When BaCaAuBi (space group F-43m) is calculated with r²SCAN, the directionally averaged hole effective mass (harmonic mean) is 0.266 m_0.

When ZnCu3 (space group I4/mmm) is calculated with HSE06, the density of states N(E) averaged over approximately EF ± 0.2 eV is 0.227 states/eV per atom and the mean Fermi velocity ⟨vF⟩ is 14.77 10⁵ m/s.

When fergusonite lutetium tantalate (space group C2/c) (under uniaxial strain of -0.5% in the [001] direction) is calculated with r2SCAN+rVV10, the elastic strain energy is 0.279 meV/atom and the tension-positive uniaxial stress is -1.516 GPa.

When Mo2HfC3 (space group P-3m1) is calculated with HSE06 (remark: doubtful: it includes the strain energy of another functional's geometry), the E_form is -0.2 eV atom⁻¹.

When Ru4SrBaGe2AsP (space group Amm2) is calculated with HSE06, the volume is 20 Å³/atom.

When MgCdO2 (space group R3m) (+1.2% biaxial strain in the (0001) plane) is calculated with rVV10, the volume is 15 Å³/atom.

When GaCuMg2Se4 (space group I-42m) is calculated with r²SCAN (remark: without LO-TO splitting), the highest Γ-point phonon frequency is 304 1/cm.

When PbLiNO (space group R3m) is calculated with rSCAN, the calculated smallest direct gap is 0.216 eV.

When ordered AlP0.5As0.5 (space group P3m1) (biaxially strained by +1.2% in the (0001) plane) is calculated with r²SCAN, the strain perpendicular to the (0001) plane is -0.524 %.

When Cd2KRbCl4Br2 (space group I4/mmm) is calculated with PET-MAD-S 1.6 (machine-learned potential), the Debye temperature ΘD from the average sound velocity is 215.0 K.

We ran PET-OMAD-S (machine-learned potential) on PbSnSe2 (space group P4/mmm) (+0.8% biaxial strain in the (001) plane) (remark: without LO-TO splitting) and found that its highest Γ-point phonon frequency is 93 1/cm.

We ran PET-OMAD-S (machine-learned potential) on V2TaC2 (space group R-3m) and found that its G_VRH is 113.2 GPa, its E_Hill is 293.1 GPa, its stiffness matrix element C11 is 439.8 GPa, its stiffness matrix element C12 is 118.8 GPa, its stiffness matrix element C13 is 153.2 GPa and its stiffness matrix element C33 is 411.3 GPa.

We ran WC on Be2SrBa3As4 (space group Cm) and found that its density of states N(E) averaged over approximately EF ± 0.4 eV is 0.138 states/eV per atom.

When HfSc2N3 (space group Immm) is calculated with BEEF-vdW, the E_form is -1.9 eV atom⁻¹.

When Ga3Zn3Hf (space group R-3m) is calculated with PBEsol, the E_form is -0.2 eV atom⁻¹.

When Sc4Au3In (space group R-3m) (-1% biaxial strain in the (10-10) plane) is calculated with PBEsol (remark: without LO-TO splitting), the highest Γ-point phonon frequency is 224 1/cm.